Calculated properties

Q: What does HSE06 hybrid DFT give for tetragonal platinum tin oxide PtSnO4(2 1 1) (space group I4_1md) (outermost layer O, subsurface Pt, O, O and Sn, from the bulk band edges)?
A: The valence band maximum below the vacuum level is 7.42 eV.

Q: What does r2SCAN with HSE06 band edges give for H at an interstitial site in cubic Sr(NO3)2 (space group Pa-3) (in equilibrium with the host's decomposition products) (remark: further charges may be stable)?
A: The energy of formation for net charge +1 with the electron chemical potential at the VBM is -0.37 eV, the energy of formation for net charge 0 with the electron chemical potential at the VBM is 3.00 eV and the energy of formation for net charge -1 with the electron chemical potential at the VBM is 6.23 eV.

Task: estimate the HSE06 hybrid DFT result for P on Si's site next to a vacancy of Si in β-Si3N4 (space group P63/m) (remark: the host may rearrange around P_Si–v_Si(-2); P_Si–v_Si can rearrange into a lower defect).
Answer: (2-/3-) level relative to the valence band maximum 2.79 eV and (2-/3-) level's depth below the conduction band minimum 2.99 eV

Task: estimate the r2SCAN meta-GGA result for B20 MnGe(1 1 0) (outermost layer Ge, subsurface MnGe).
Answer: isotropic part of the surface stress tensor (positive for tension) 0.8 N/m

Q: What does r2SCAN with HSE06 band edges give for antisite Ta on the Bi sublattice in triclinic bismuth tantalum oxide Bi4Ta2O11 (space group P-1) (site multiplicity 2, Wyckoff letter i, coordinates 0.25, 0.87, 0.02) (remark: further charges may be stable)?
A: The 0–0 transition energy for hole capture starting from charge state +1 is 3.02 eV, the relaxation energy for hole capture in charge state +1 is 0.93 eV, the average phonon energy ⟨ħω⟩ for hole trapping at a defect of charge +1 is 48 meV, the HR factor S, lower limit (h⁺ capture, charge state +1) is 19.3, the classical activation barrier to radiationless hole capture at a centre of charge +1 is 1.18 eV and the E_em (radiative h⁺ capture, initial charge +1) is 2.09 eV.

Q: What does r2SCAN with HSE06 band edges give for a Mo vacancy defect in tetragonal SrMoO4?
A: The N_unpaired (q = -6) is 0.00.

Task: estimate the r2SCAN with HSE06 band edges result for antisite Ag on the Bi sublattice in rhombohedral AgBiSe2 (space group R-3m) (under the most favorable growth conditions for the defect) (remark: further charges may be stable).
Answer: energy of formation for net charge 0 with the electron chemical potential at the VBM 1.05 eV, energy of formation for net charge -1 with the electron chemical potential at the VBM 1.05 eV and energy of formation for net charge -2 with the electron chemical potential at the VBM 1.05 eV

Q: What does r2SCAN+rVV10 give for rhombohedral potassium cadmium arsenide KCd4As3(10-14) (space group R-3m) (outermost layer Cd, subsurface Cd and As)?
A: The isotropic part of the surface stress tensor (positive for tension) is 0.2 N/m.